{"compound": "Ta2Ru4ZnSn", "space_group": "No. 227", "method": "hybrid DFT (HSE06)", "theoretical least direct gap [eV]": 0.36, "density [g/cm³]": 13.11, "energy above competing phases [meV/atom]": -137}
{"compound": "Tl4RuF6", "space_group": "No. 167", "method": "hybrid DFT (HSE06)", "theoretical least direct gap [eV]": 1.91}
{"compound": "Zn2GeO4 (zinc germanate)", "space_group": "No. 122", "method": "hybrid DFT (HSE06)", "theoretical least direct gap [eV]": 3.89, "experiment": "Zn2GeO4 (R-3): band gap = 4.68 eV"}
{"compound": "Na6BP(PO4)2", "space_group": "No. 44", "method": "hybrid DFT (HSE06)", "theoretical least direct gap [eV]": 1.30}